Computed values

When the complex formed by a gallium-for-aluminum substitution and a chlorine-for-oxygen substitution in alpha-alumina (R-3c, #167) (charge +2, spin 1/2, about C1 symmetry, nucleus: Ga with 4 O at 1.80 to 2.11 Å and 1 Cl at 2.33 Å, part of the defect, 2.63 Å from the atom with the most spin) is calculated with DD-PBE0 on HSE06 geometries (remark: the isotropic part lacks core polarization), the Fermi contact term for ⁶⁹Ga is -21.6 MHz and the ⁶⁹Ga anisotropic hyperfine parameter b (A∥ = a + 2b) is 0.59 MHz.
When C2H5 on Ru(0001) with 1.3 hfac nm⁻² preadsorbed (1.59 nm² cell, hfac: hexafluoroacetylacetonate) is calculated with RPBE//rev-vdW-DF2 (remark: the same calculation in rev-vdW-DF2 missed its lab check on clean surfaces; the clean surface's cell may differ in width), the weakening of adsorption relative to the clean surface (positive if weaker) is 0.08 eV.